DFT results

The band of the bend of SiH bonded to three Si (4 modes per cell) at the reacting site after the step Si-H* + SiMe3(NMe2) → Si-SiMe3* + HNMe2 on Si(110), with one H on each top Si atom (1.3 nm² cell) was studied in DFT (PBEsol) (remark: not checked against measurements; the product may have lower forms), where its infrared intensity I⊥ (per cell, field perpendicular to the surface plane) equals 1.6 km/mol.